formula  system  method  remark  result
sinoite (disilicon dinitride oxide)  Si-site vanadium, net spin 0 μB at charge +1 and 1 μB at charge 0  HISS  such values missed their lab check  relaxation energy in charge state +1, from the equilibrium geometry of charge state 0 0.97 eV; HR factor, q = +1, starting at the q = 0 geometry 14; effective phonon energy ħΩ in charge state +1, along the +1/0 configuration coordinate 59 meV; relaxation energy in charge state 0, from the equilibrium geometry of charge state +1 0.99 eV; HR factor, q = 0, starting at the q = +1 geometry 15; effective phonon energy ħΩ in charge state 0, along the +1/0 configuration coordinate 59 meV
P21/c HfO2 with 3.12% of the cations replaced by Si and 3.12% by Ti  stress-free, one quasi-random Hf30SiTiO64 cell  DFT (PBEsol)  not checked against measurements  relative energy with respect to the ferroelectric Pca2_1 phase -61.2 meV per formula unit